{"formula": "the aqueous conversion of [MoO2F(OH)(H2O)2] (distorted octahedral, singlet) to [MoO2F(OH)] (tetrahedral, singlet)", "case": "balanced by liquid water", "xc": "r²SCAN-D4/SMD//B3LYP-D4 with no outer waters", "remark": "not checked against measurements", "ΔG°(25 °C) [kJ/mol]": 14.6}
{"formula": "aqueous conversion of [Cd(C6H5O7)(H2O)5]⁻ (capped trigonal prismatic, singlet, ligand bound by 1 alcohol OH and 1 carboxyl O, protonated at coordinated alcohol O) to [Cd(C6H5O7)(H2O)3]⁻ (octahedral, singlet, ligand bound by 1 alcohol OH and 2 carboxyl O, protonated at coordinated alcohol O)", "case": "balanced by liquid water; ligand, in any protonation state: citrate", "xc": "r²SCAN-D4/SMD//B3LYP-D4 with no outer waters", "remark": "not checked against measurements", "ΔG°(25 °C) [kJ/mol]": -4.3}
{"formula": "aqueous conversion of [Mn(H2O)6]²⁺ (octahedral, sextet) to [Mn(H2O)7]²⁺ (capped trigonal prismatic, sextet)", "case": "any H2O consumed or released counted as liquid water", "xc": "r²SCAN-D4/SMD//B3LYP-D4 with no outer waters", "remark": "not checked against measurements", "ΔG°(25 °C) [kJ/mol]": 13.2}
{"formula": "aqueous conversion of [Cu(C2H4NO2)(H2O)] (distorted T-shaped, singlet, ligand bound by 1 amine N and 1 carboxyl O) to [Cu(C2H4NO2)(H2O)3] (seesaw, singlet, ligand bound by 1 amine N)", "case": "balanced by liquid water; ligand, in any protonation state: glycinate", "xc": "ωB97M-V/SMD//B3LYP-D4 with no outer waters", "remark": "not checked against measurements", "ΔG°(25 °C) [kJ/mol]": 24.8}